[hybrid DFT (HSE06)] wurtzite ZnO in P63mc, Se on O's site, charge +1, spin 1/2, about C1 symmetry, nucleus: Zn with 3 O at 1.93 to 1.95 Å and 1 Se at 2.39 Å, 2.39 Å from the atom with the most spin (remark: the isotropic part lacks core polarization): isotropic ⁶⁷Zn hyperfine coupling a = -15.2 MHz, axial ⁶⁷Zn hyperfine coupling b (A∥ = a + 2b) = 2.69 MHz
[hybrid DFT (HSE06)] monoclinic InGaZnO4 (indium gallium zinc oxide) in P2/m, V_Ga-Sn_In, Ga and Zn ordered in rows, charge -1, spin 1/2, on the In site with 6 O at a mean 2.19 Å, about C1 symmetry, nucleus: Zn with 4 O at 1.94 to 2.00 Å, 1.97 Å from the atom with the most spin (remark: the isotropic part lacks core polarization): isotropic ⁶⁷Zn hyperfine coupling a = -17.9 MHz, axial ⁶⁷Zn hyperfine coupling b (A∥ = a + 2b) = -1.83 MHz